formula; space group; case; theory; remark; result
SiO2 over Si3N4; -; "Si atom (bonded to 4 N at 1.71 to 2.03 Å; 2.7 Å from the defect's centre; 2.1 Å into the amorphous Si3N4 from the interface) at an O vacancy (charge +2; 0.4 Å into the amorphous Si3N4 from the interface) in a stack"; PBEsol ΔSCF on HSE06 geometries; "atoms' shifts narrowly missed their lab check; one small model of the interface; the frozen core made Si's shifts 12% too large in test molecules"; "core-level Si 2p binding-energy shift (relative to the same atom without the defect) 1.14 eV; initial-state part of the Si 2p shift (relative to the same atom without the defect) 1.45 eV; final-state (screening) part of the Si 2p shift (relative to the same atom without the defect) -0.31 eV"
HfCp(NMe2)3 adsorbed on TiN(111), with a full layer of NH in the places of the next N; -; molecular adsorption, coverage 0.68 nm⁻²; r²SCAN+rVV10; "not checked against measurements; an idealized termination"; adsorption energy (negative if bound) -0.88 eV
SiH4 adsorption on Ge(100)-2×1 with a single H on each atom of every dimer; -; molecular adsorption, coverage 0.78 nm⁻²; r²SCAN+rVV10; -; "deformation energy of the surface 0.00 eV; deformation energy of the adsorbate 0.00 eV; interaction energy of the deformed adsorbate and surface -0.21 eV; nonlocal dispersion term of the adsorption energy -0.14 eV; zero-point energy change on adsorption 0.03 eV; highest harmonic wavenumber of the adsorbate 2238 cm-1"
elementary step *Al(CH3CH(CH3)O) → *Al + *CH3CH(CH3)O on the Al termination of Al3Ti(110); -; -; rev-vdW-DF2; this method missed its lab check; activation barrier from the adsorbed reactant 0.50 eV
elementary step BN(CH3)2* + * → N(CH3)2* + B* on Mo(321); -; -; RPBE//rev-vdW-DF2; not checked against measurements; reaction energy (each species adsorbed separately) -0.02 eV
SiCH2CHCH2 on Ni/Si-terminated NiSi(111); -; -; rev-vdW-DF2; a pose that displaces a surface atom is lower; "shortest bond from adsorbate C to surface Si 1.94 Å; shortest bond from adsorbate Si to surface Si 2.33 Å; shortest bond from adsorbate Si to surface Ni 2.37 Å; C-H bond length within the adsorbate 1.10 Å; longest C-C bond length within the adsorbate 1.55 Å; C-Si bond length within the adsorbate 1.90 Å"
the gas-phase reaction FeI2 → FeI + I; -; -; a collision-limit estimate on PBE0-D3(BJ); "not checked against measurements; a ground state's spin is unsure"; "log10 of an upper bound on the high-pressure rate constant in s⁻¹ (200 °C) -20.4; log10 of an upper bound on the high-pressure rate constant in s⁻¹ (300 °C) -14.0; log10 of an upper bound on the high-pressure rate constant in s⁻¹ (400 °C) -9.5"
O at the coincidence interface between Cu(111) and bcc Ta(110); -; areal solute density 1/0.78 nm⁻², commensurate 14:10 surface cells, θ = 10.2°, ε(Ta) = 3.1%, -2.7%; r2SCAN meta-GGA; "this method missed its lab check; an idealized interface, with no sites tried inside the Ta; the conductor would break within itself first"; "Rice-Wang change in the work of separation per solute atom (negative if embrittling) (solute on the Cu fracture surface) 2.36 eV; change in the work of separation per area (solute on the Cu fracture surface) 0.49 J/m²"
t-phase ZrO2 (space group P42/nmc) with 3.12 cation% In and 3.12 cation% Nb; -; σ = 0, single SQS configuration, Zr30InNbO64; r²SCAN+rVV10; -; "effective coordination number of O 3.2; mean bond length of O 2.145 Å"
HI adsorbed on hydroxylated anatase TiO2(001), with 4.7 terminal OH per nm²; -; coverage 0.78 per nm², intact; r²SCAN+rVV10; "the real surface's reconstruction is left out; at best metastable, as a reacted form is lower in r2SCAN+rVV10"; "net Bader charge on the adsorbate 0.01 e; vacuum level shift on adsorption 0.16 eV"
YAl3N4; Cm; Co on Y's site, an ordered alloy; HSE06 hybrid DFT; "less sure for a partly filled d or f shell; a charge may not be stable; the carriers may be the host's own; the host's gap may be too narrow; this method missed its lab check"; "transition level above valence band (+3/+1) 0.28 eV; transition level below conduction band (+3/+1) 3.46 eV"
(111) face of bare copper; -; ordered monolayer of the carboxylic acid C5H10O2 (R-COOH → RCOO* + ½ H2, R = butyl), areal density 3.64 nm⁻², 1-molecule supercell; r²SCAN+rVV10 on rev-vdW-DF2 geometries; not checked against measurements; "reaction energy per molecule (from the uncoated surface and the gas, negative if favourable) -1.10 eV; work function of the uncoated surface 4.95 eV"
single Cu atom adsorbed on a pseudomorphic Au bilayer on Ru(0001); -; -; r²SCAN+rVV10; "this method missed its lab check on metal adatoms; the added element's arrangement is assumed"; adsorption energy from the free atom (negative if bound) -2.893 eV
a-InGaZnO4 cooled at a rate of 270 × 10¹² K/s; -; "In atom (bonded to 6 O; 3.90 Å from the defect) at interstitial H (charge +1; as a hydroxyl; nearest metals Ga at 2.3 Å, Ga at 2.5 Å, In at 3.2 Å, Ga at 3.4 Å and In at 3.5 Å)"; HSE06 on r²SCAN geometries; "such values missed their lab check, which had only other elements; a learned potential made the glass; includes a lasting rearrangement of the glass"; quadrupole coupling C_Q of ¹¹⁵In 144 MHz
gas-phase dissociative ionization e⁻ + Bi(OtBu) → Bi + OtBu⁺ (rearranged) + 2 e⁻; -; -; ωB97M-V//ωB97X-D3(BJ); not checked against measurements; thermochemical threshold energy at 0 K 8.14 eV
α-gallium(III) oxide; -; Ga-site Si (Si_Ga), charge state +1, free-carrier scattering neglected, directionally averaged; PBEsol (partly with r²SCAN force constants) + T-matrix and Boltzmann transport; "the same calculation in r2SCAN missed its lab check on dopants that give free carriers; the defect's scattering is probably a little low"; threshold defect concentration (lowering the lattice thermal conductivity at 300 K by 10%) 2.1e+20 cm⁻³